Calculated properties

Task: estimate the vdW-DF result for rhombohedral Mg2AsH (space group R-3m).
Answer: lowest ω_opt(Γ) (< 0 if imaginary) 205.9 1/cm

Q: What does PET-OMat-S (machine-learned potential) give for rutile-type ZrO2 (space group P42/mnm) (at 4 GPa)?
A: The lowest ω_opt(Γ) (< 0 if imaginary) is 46.64 1/cm, the direction-averaged lattice contribution to the thermal conductivity at 300 K is 15.67 W/(m K), the in-plane (⊥ c) lattice thermal conductivity at 300 K is 13.79 W/(m K), the c-axis lattice thermal conductivity at 300 K is 19.43 W/(m K) and the Tr(κ_L)/3 at 300 K with zero isotopic mass variance is 15.87 W/(m K).
Measurements on ZrO2 (phase not stated) at ambient pressure find a thermal conductivity of 2 W/(m K) (273 to 1473 K), a thermal conductivity of 1.98 W/(m K) (ceramic) and a thermal conductivity of 2.1 W/(m K) (ceramic, 298 K).

Task: estimate the MACE-MPA-0 (machine-learned potential) result for tetragonal Ga3AgBa (space group I4mm) (+2.4% biaxial strain in the (001) plane, other dimensions held).
Answer: lowest ω_opt(Γ) (< 0 if imaginary) 56.99 1/cm

Q: What does DFT-PBEsol give for hexagonal ZnCr2B (space group P63/mmc)?
A: The lowest ω_opt(Γ) (< 0 if imaginary) is 93.27 1/cm.